formula; symmetry; case; functional; remark; result
ZnHg4S2Se3; I-4m2; -; SevenNet-l3i5 (machine-learned potential); -; ΔHf -0.29 eV atom⁻¹
AgGaGeSe4; I-4; -; vdW-DF-C09; -; minimum optical phonon frequency ω_min at the Γ point (imaginary modes negative) 56.08 1/cm
CoPSe; P21/c; -; SOGGA11; -; mean atomic volume 14.8 Å³ per atom
CBrN; Pmmn; -; vdW-DF3-opt1; -; calculated band gap 4.59 eV
intermetallic Y2TaCo2; Immm; (001) biaxial strain, ε = +1.5%; r2SCAN; -; "unit-cell edge length a 3.868 Å; unit-cell parameter b 5.567 Å; c lattice constant 9.048 Å; crystal density 8.124 g/cc; nearest-neighbor distance averaged over all atoms 2.655 Å; shortest bond length from Ta to its first coordination sphere 2.483 Å"
intermetallic HfMo5; Cmmm; in the TiMo5 lattice; r2SCAN; -; K0 282 GPa
intermetallic Mo8Cr; I4/mmm; (001) biaxial strain, ε = -1%; r2SCAN; -; "density of states N(E) averaged over approximately EF ± 0.2 eV 0.568 states/eV per atom; strain energy 5.517 meV atom⁻¹; mean in-plane stress σ∥ (positive = tensile) -5.950 GPa"
BaPbSn2O6; Amm2; -; r2SCAN; doubtful; directionally averaged hole effective mass (harmonic mean) 1.293 m_0
Ca4SbBr5; C2/m; -; PBEsol+D3(BJ); -; calculated band gap 1.51 eV
Hg2SiSe4; I-42m; -; MACE-MPA-0 (machine-learned potential); -; minimum optical phonon frequency ω_min at the Γ point (imaginary modes negative) 17.56 1/cm
CaCuO2; P21/m; at 2 GPa; AM05; -; density of states N(E) averaged over approximately EF ± 0.2 eV 0.257 states/eV per atom
LiLuO2; I41/amd; +1.5% biaxial strain in the (110) plane; HSE06; -; mean atomic volume 12.3 Å³ per atom